Calculated properties

Compound  Symmetry  Case  Method  Remark  Result
W₂S₃Te  C2/m  2D sheet, 1-layer-thick film  LDA  -  cleavage energy Ecl 0.31 J/m^2
RbBeF3  P212121  (001) surface, 18.8 Å film  HSE06  -  calculated electronic band gap 8.31 eV
CeIrIn₅  P4/mmm  manganese substituting for iridium, 1 out of 4  r2SCAN  doubtful: it includes the strain energy of another functional's geometry  substitution energy E_sub 1.44 eV
Sn₂SSe₃  P-1  2D sheet, 1-layer-thick film  optB88-vdW  -  E_vac − E_VBM 6.33 eV